## Al7BN8 [Cm], B antisite on the Al site, site 2a at 0.52 0 0.0
r²SCAN with HSE06 band edges results
remark: further charges may be stable
unpaired electrons (charge +2): 0.00
unpaired electrons (charge +1): 1
unpaired electrons (charge 0): 0.00

## La6MoO12 [R-3], Mg on La's site
r²SCAN with HSE06 band edges results
unpaired electrons (charge +2): 1
unpaired electrons (charge +1): 0.00
unpaired electrons (charge -1): 0.00

## ordered Hf0.25Zr0.75O2 [I-42m], Nb substitutional on Zr, site 4d at 0 0.5 0.25
r²SCAN with HSE06 band edges results
unpaired electrons (charge +1): 0.00
unpaired electrons (charge 0): 1
unpaired electrons (charge -1): 2

## K2NiF4-type dicalcium germanate, vacant Ge site
r²SCAN with HSE06 band edges results
unpaired electrons (charge -4): 0.00